Calculations on a freestanding sheet of monoclinic Mo₂NbTa₂S₁₀ [Cm, no. 8] (number of layers: 1) with vdW-DF yield a work function of 6.06 eV.